Computed values

Compound; System; Functional; Remark; Baseline mean ICOHP per surviving Si–N back bond, prior to modification, surface Si that goes on to bond 1 added F [eV]; avg. ICOHP (Si–N back bonds, intact), after modification, surface Si bound to 1 added F [eV]
β-Si3N4(0001) with 6.0 NH2 and 6.0 NH per nm², after adsorbing 0.7 HF per nm²; 1.50 nm² cell; r2SCAN+rVV10; from a provisional projection; -8.21; -8.56